Computed values

| Crystal | Method | Magnetic moment per atom [μB per atom] |
|---|---|---|
| antifluorite Na2Po | r2SCAN+rVV10 | 0.0 |